When YScAl$_2$O$_6$ [R32] is calculated with r²SCAN (remark: doubtful: it includes the strain energy of another functional's geometry), the ΔE$_{mix}$ vs. R$\bar{3}$c YAlO$_3$ and R$\bar{3}$c ScAlO$_3$ is 14.65 meV atom⁻¹.